Computed values

r²SCAN+rVV10 run on uncovered Re(0001) surface, reaction N2H4 → NH2* + NH2* (dissociative adsorption), 1.05 nm² simulation cell finished: ZPE correction to the activation barrier, relative to the adsorbed state = -0.11 eV, zero-point vibrational energy (ZPVE) correction to the TS energy, relative to the separated reactants = -0.03 eV, change in zero-point energy on adsorption, before reaction = 0.08 eV, ZPE(product) − ZPE(separated reactants) = -0.03 eV
r²SCAN+rVV10 run on Ru(10-10) with a terrace Cl density of 6.5 per nm², etch step *RuO2 + *Cl → RuO2Cl(g) (the Ru is an adatom, and takes Cl from the terrace), in-plane supercell area: 0.92 nm2 (remark: r2SCAN+rVV10's magnetism here may be an artefact) finished: zero-point-energy contribution to the activation barrier = -0.01 eV
r²SCAN+rVV10 run on rutile-TiO2(110), adsorbate-free, reaction AlMe3 → AlMe2* + Me* (dissociative adsorption), 1.15 nm² simulation cell (remark: sensitive to the slab's thickness) finished: ZPE correction to the activation barrier, relative to the adsorbed state = -0.01 eV, zero-point vibrational energy (ZPVE) correction to the TS energy, relative to the separated reactants = 0.01 eV, change in zero-point energy on adsorption, before reaction = 0.02 eV
r²SCAN+rVV10 run on (101)-oriented alpha-cristobalite SiO2 with a silanol number of 4.9 OH/nm2 (all single silanols), reaction O-H* + Si2Cl6 + H2O → O-Si(SiCl3)Cl2* + HCl + H2O (first ligand exchange; SiCl3 = trichlorosilyl), computational cell spanning 1.63 nm^2 finished: ZPE correction to the activation energy relative to the adsorbed state = 0.00 eV, ZPE contribution to the barrier height measured from the separated reactants = 0.14 eV, zero-point correction to the co-adsorption energy of both molecules before reaction = 0.14 eV, zero-point contribution to the reaction energy, with reactants and products each at infinite separation = -0.10 eV
r²SCAN+rVV10 run on fluorinated ZnO(10-10) in the wurtzite structure, 11.9×10¹⁴ F/cm², ligand transfer F* + SiH4 → H* + SiH3F, which hands H to a top Zn atom (originally bonded to 4 F and 1 O), in-plane supercell area: 1.34 nm2 (remark: the surface is metastable, as it has a lower form) finished: ZPE correction to the activation energy from the adsorbed state = 0.01 eV, ZPE correction to ETS (referenced to separated reactants) = 0.06 eV, ZPVE correction to the adsorption energy before reaction = 0.05 eV, zero-point contribution to the reaction energy with reactants and products both at infinite separation = 0.03 eV
r²SCAN+rVV10 run on otherwise adsorbate-free GaP(110), reaction H* + H* → H2(g) (recombinative desorption) at two bonded surface atoms (Ga-H and P-H), computational cell spanning 1.25 nm^2 finished: ΔZPE of the activation barrier = -0.10 eV, ZPE correction to the reaction energy, to the separated products = -0.14 eV
r²SCAN+rVV10 run on H-covered Ge(001)-2×1, reaction AsH3(g) + H* → AsH2* + H2(g) (exchange with a surface group; the two bonds swap partners) at a surface Sn atom next to Ge, 2.56 nm² cell finished: ZPE correction to the activation barrier, relative to the adsorbed state = -0.05 eV, zero-point vibrational energy (ZPVE) correction to the TS energy, relative to the separated reactants = -0.02 eV, change in zero-point energy on adsorption, before reaction = 0.03 eV, ΔE_ZPE of the overall reaction, from separated reactants to separated products = -0.07 eV
r²SCAN+rVV10 run on hydrogen-terminated 4H-SiC(11-20) surface, reaction AlCH3(g) + H* → AlH(CH3)* (insertion in a surface bond) at a surface Si atom, computational cell spanning 1.07 nm^2 finished: ZPE correction to the activation energy relative to the adsorbed state = 0.00 eV, ZPE contribution to the barrier height measured from the separated reactants = 0.02 eV, ZPE contribution to the adsorption energy of the intact reactant = 0.02 eV, ZPVE correction to the reaction energy from separated reactants to the product = 0.03 eV
r²SCAN+rVV10 run on bare bixbyite In2O3(111), etch step *InCl2 + HCl(g) → *InCl2-Cl + H (on 1 O) (HCl splitting its H-Cl bond; once the site has reacted with 2 HCl), 1.78 nm² cell (remark: the reference surface relaxed to a lower form) finished: zero-point energy correction to the barrier relative to the adsorbed reactant = 0.00 eV, zero-point vibrational energy (ZPVE) contribution to the transition state energy relative to isolated reactants = 0.04 eV, change in zero-point energy upon adsorption, before reaction = 0.04 eV
r²SCAN+rVV10 run on bare (110) facet of InP, etch step XeF2(g) → 2 F (each on 1 In) + Xe (near the surface, with no covalent bond to it) (XeF2 breaking its Xe-F bond), in-plane supercell area: 1.47 nm2 finished: ZPE correction to the activation energy from the adsorbed state = -0.03 eV, ZPE correction to ETS (referenced to separated reactants) = -0.03 eV, ZPVE correction to the adsorption energy before reaction = 0 eV, ZPVE correction to ΔE_rxn (product relative to separated reactants) = -0.01 eV
r²SCAN+rVV10 run on otherwise hydrogen-covered germanium (110) surface, reaction AsH2* + H* → AsH* + H2(g) (elimination from an adsorbed fragment; the group's H leaves with the other site's H) at two bonded surface atoms (Ge-AsH2 and Ge-H), 1.36 nm² simulation cell finished: ZPE contribution to the activation energy = -0.09 eV
r²SCAN+rVV10 run on ZrF4 (amorphous), ligand transfer F* + TiCl4 → Cl* + TiFCl3, which hands Cl to a top Zr atom (originally bonded to 6 F), in-plane supercell area: 1.39 nm2 (remark: one site of one small amorphous model) finished: ZPE correction to the activation energy from the adsorbed state = -0.01 eV, ZPE correction to ETS (referenced to separated reactants) = 0.03 eV, ZPVE correction to the adsorption energy before reaction = 0.04 eV, zero-point contribution to the reaction energy with reactants and products both at infinite separation = 0.00 eV
r²SCAN+rVV10 run on (0001)-oriented GaN whose top Ga sites are 75% OH-covered and otherwise H2O-covered, etch step *Ga + *OH + HCl(g) + H2O(g) → *Ga-Cl + H2O(g) + H2O(g) (HCl turning OH into H2O, with H2O as the proton's relay), in-plane supercell area: 1.05 nm2 (remark: the polar slab has an unscreened field; the saddle may be that of another motion; the surface is metastable, as it has a lower form) finished: zero-point correction to the activation barrier (from an intermediate) = 0.00 eV, ZPE correction to ETS (referenced to separated reactants) = 0.25 eV
r²SCAN+rVV10 run on β-Si3N4(0001) (OH: 6.0 nm⁻², NH: 6.0 nm⁻²), etch step (*N)SiF3 + HF(g) + H2O(g) → *NH + H2O(g) + SiF4(g) (HF breaking the last Si-N back bond, with H2O as the proton's relay; once the site has reacted with 2 HF), lateral cell size: 1.50 nm² (remark: the adsorbed state has already changed a bond; the reference surface relaxed to a lower form; the surface is metastable, as it has a lower form) finished: zero-point energy correction to the barrier relative to the adsorbed reactant = -0.14 eV, ΔZPE for co-adsorption of both molecules prior to reaction = 0.18 eV
r²SCAN+rVV10 run on clean InAs(110), reaction GaCl3(g) → GaCl2* + Cl* (dissociative adsorption; GaCl2 goes to the As atom and Cl to the In atom) at two bonded surface atoms (bare In and bare As), 1.57 nm² cell finished: ZPE correction to the activation barrier, relative to the adsorbed state = -0.01 eV, zero-point vibrational energy (ZPVE) correction to the TS energy, relative to the separated reactants = 0.01 eV, change in zero-point energy on adsorption, before reaction = 0.02 eV, ZPE(product) − ZPE(separated reactants) = 0.01 eV
r²SCAN+rVV10 run on hydroxylated m-HfO2(-111) with 2.3 terminal and 2.3 bridging OH per nm², reaction O-H* + O-SiH3* → (O)2SiH2* + H2 (later ligand exchange; following O-H* + SiH3(NiPr2) → O-SiH3* + HNiPr2; the grafted Si is bonded to two O of the surface), computational cell spanning 1.31 nm^2 (remark: the saddle covers only a later part of the step) finished: ΔZPE of the activation barrier = -0.10 eV